AlCN2Ti4 in P6_3/mmc by r²SCAN+SOC -> electronic density of states near the Fermi level (within about 0.4 eV) 0.393 states/eV per atom